r2SCAN meta-GGA gives orthorhombic Ta3W (space group Cmcm) a formation energy per atom of -0.04 eV/atom.
r2SCAN meta-GGA gives monoclinic BaZrSi2O7 (space group P21/c) a formation energy per atom of -3.34 eV/atom.
r2SCAN+U predicts that tetragonal NaBiMoReO8 (space group I-4) has a formation energy per atom of -1.87 eV/atom.
r2SCAN meta-GGA gives Co3Ni4Ir2 (space group C2/m) a formation energy per atom of 0.01 eV/atom.
r2SCAN meta-GGA predicts that cubic YMgNiPd (space group F-43m) has a formation energy per atom of -0.47 eV/atom.
r2SCAN meta-GGA gives orthorhombic LuCuGa2 (space group Cmcm) a formation energy per atom of -0.52 eV/atom.
r2SCAN meta-GGA gives orthorhombic MgAgGa6 (space group Cmmm) a formation energy per atom of 0.07 eV/atom.
r2SCAN meta-GGA predicts that monoclinic Sr2PdP2 (space group C2/m) has a formation energy per atom of -1.13 eV/atom.
r2SCAN meta-GGA predicts that La3RhPdPtSn3 (space group P-6) has a formation energy per atom of -1.06 eV/atom.
r2SCAN meta-GGA predicts that orthorhombic Y6Fe (space group Pnma) has a formation energy per atom of 0.12 eV/atom.
r2SCAN meta-GGA predicts that rhombohedral Y2CrIr3 (space group R-3m) has a formation energy per atom of -0.74 eV/atom.
r2SCAN+rVV10 predicts that triclinic C28H32N2Si2 (space group P-1) has a formation energy per atom of -0.03 eV/atom.